Calculated properties

Crystal	Case	Theory	Remark	Rigid separation energy of neutral HfBr from the surface (no atoms relaxed) [eV]
reconstruction of clean monoclinic HfO2(001) in which 2 Br were then put in place of O at 2.8 per nm²	recoil ejection of HfBr from the surface, kick along the outward normal to the group HfBr as a whole, which has 3 Hf-O and 1 Hf-Br bonds to the surface and whose Hf lies 2.47 Å below the highest atom, 1.06 nm² cell at 0 K	PBEsol on r2SCAN geometries	not checked against measurements	17.64